Simulation summary

| Crystal | Case | Functional | Remark | Thermochemical onset at 0 K [eV] |
|---|---|---|---|---|
| dissociative electron ionisation of an isolated Fe(CO)4(PF3) molecule into Fe(CO)4⁺, neutral PF3 and 2 outgoing electrons | - | PBE0-D3(BJ)//ωB97X-D3(BJ) | not checked against measurements; the double hybrid and the other functionals disagree; a ground state's spin is unsure | 8.84 |
| the gas-phase dissociative ionization e⁻ + CrCpF → CrF⁺ + Cp + 2 e⁻ | - | ωB97M-V//ωB97X-D3(BJ) | not checked against measurements | 11.19 |
| the gas-phase dissociative ionization e⁻ + Hf(NMe2)3(O2CH) → Hf(NMe2)2(O2CH)⁺ + NMe2 + 2 e⁻ | - | PBE0-D3(BJ)//ωB97X-D3(BJ) | not checked against measurements | 9.10 |
| gas-phase dissociative ionization e⁻ + Te(NEt2)(OH) → Te(OH)⁺ + NEt2 + 2 e⁻ | - | r2SCAN-D4//ωB97X-D3(BJ) | not checked against measurements | 10.30 |
| gas-phase dissociative ionization e⁻ + Pt(MeCp)HMe2 → Pt(MeCp)Me2⁺ + H + 2 e⁻ | - | r2SCAN-D4//ωB97X-D3(BJ) | not checked against measurements | 9.43 |
| gas-phase ion-pair formation e⁻ + Cr(CO)4(NCMe) → Cr(CO)3(NCMe)⁻ + CO⁺ + e⁻ | NCMe: acetonitrile | B2GP-PLYP-D3(BJ)//ωB97X-D3(BJ) | not checked against measurements; spin-contaminated | 14.49 |
| gas-phase dissociative electron attachment e⁻ + MgCp(CF3) → MgCp + CF3⁻ | - | B2GP-PLYP-D3(BJ)//ωB97X-D3(BJ) | not checked against measurements | 1.26 |
| gas-phase dissociative ionization e⁻ + Co(C2Me2)(CO)2(NO) → Co(C2Me2)(CO)(NO)⁺ + CO + 2 e⁻ | C2Me2: 2-butyne | PBE0-D3(BJ)//ωB97X-D3(BJ) | not checked against measurements | 7.80 |
| the gas-phase dissociative ionization e⁻ + CrO2(OH)(OtBu) → CrO(OH)(OtBu) + O⁺ + 2 e⁻ | - | PBE0-D3(BJ)//ωB97X-D3(BJ) | not checked against measurements; the double hybrid and the other functionals disagree | 17.92 |
| gas-phase dissociative electron attachment e⁻ + B(NH2)(NHtBu)2 → B(NH2)(NHtBu) + NHtBu⁻ | - | r2SCAN-D4//ωB97X-D3(BJ) | not checked against measurements | 3.91 |
| gas-phase dissociative electron attachment e⁻ + NbCl5(SMe2) → NbCl5⁻ + Me2S | - | B2GP-PLYP-D3(BJ)//ωB97X-D3(BJ) | not checked against measurements | -2.08 |
| gas-phase dissociative ionization e⁻ + SeCl(OSiMe3) → SeCl + OSiMe3⁺ (rearranged) + 2 e⁻ | - | PBE0-D3(BJ)//ωB97X-D3(BJ) | not checked against measurements | 8.80 |
| the gas-phase dissociative ionization e⁻ + Co(CO)(NO)(py) → Co(NO)(py) + CO⁺ + 2 e⁻ | py: pyridine | r2SCAN-D4//ωB97X-D3(BJ) | not checked against measurements; the double hybrid and the other functionals disagree | 14.77 |
| gas-phase ion-pair formation e⁻ + InMe2(nBu) → InMe2⁻ + nBu⁺ (rearranged) + e⁻ | - | CCSD(T)//ωB97X-D3(BJ) | not checked against measurements | 8.42 |
| gas-phase dissociative electron attachment e⁻ + ScH(OiPr)2 → Sc(OiPr)2⁻ + H | - | B2GP-PLYP-D3(BJ)//ωB97X-D3(BJ) | not checked against measurements | 2.36 |
| gas-phase dissociative ionization e⁻ + CoCp(CO)(py) → CoCp(py) + CO⁺ + 2 e⁻ | py: pyridine | ωB97M-V//ωB97X-D3(BJ) | not checked against measurements; the double hybrid and the other functionals disagree; a ground state's spin is unsure | 15.23 |